First-principles data

| crystal | symmetry | functional | result |
|---|---|---|---|
| CuPt4Sn3Sr2 | #115 | DFT (r2SCAN) | modulus of the copper nuclear quadrupole coupling e²Qq/h 4.22 MHz; highest Cu NQR frequency 2.11 MHz |
| Co2Ge2ScZn | #164 | DFT (r2SCAN) | modulus of the cobalt nuclear quadrupole coupling e²Qq/h 27.2 MHz; highest Co NQR frequency 5.83 MHz; EFG V_zz (Zn) 5.27 ×10²¹ V/m²; asymmetry parameter η of the Zn EFG tensor 0.06; modulus of the zinc nuclear quadrupole coupling e²Qq/h 15.5 MHz; highest Zn NQR frequency 4.66 MHz |
| AlCa2Ni6Si | #148 | DFT (r2SCAN) | modulus of the nickel nuclear quadrupole coupling e²Qq/h 12.7 MHz; highest Ni NQR frequency 6.89 MHz; EFG V_zz (Al) -4.17 ×10²¹ V/m²; asymmetry parameter η of the Al EFG tensor 0.00; modulus of the aluminum nuclear quadrupole coupling e²Qq/h 14.8 MHz; highest Al NQR frequency 4.44 MHz |
| EuHI | #129 | r2SCAN+rVV10 | modulus of the hydrogen nuclear quadrupole coupling e²Qq/h 0.0041 MHz; highest H NQR frequency 0.003 MHz; EFG V_zz (I) -1.10 ×10²¹ V/m²; asymmetry parameter η of the I EFG tensor 0.00; modulus of the iodine nuclear quadrupole coupling e²Qq/h 18.3 MHz; highest I NQR frequency 5.48 MHz |